{"compound": "substitutional As on Si sites at the (110) twin boundary of MnP-type NiSi", "system": "one solute atom per 0.68 nm²", "method": "DFT-PBEsol", "remark": "not checked against measurements", "ΔE_seg for the lowest-energy segregation site, bulk NiSi substitutional reference (negative = attractive) [eV]": -0.14}
{"compound": "Ni substituting for Si at the coincidence interface of Pnma NiSi(010) with two sheets of graphene", "system": "one antisite atom per 1.13 nm², matched at 4:21 surface cells, rotated by 12.6°, graphene strained by 2.4% and 1%", "method": "RPBE+D4", "remark": "not checked against measurements; an idealized interface, with no sites tried inside the graphene", "ΔE_seg for the lowest-energy segregation site, bulk NiSi substitutional reference (negative = attractive) [eV]": -1.39}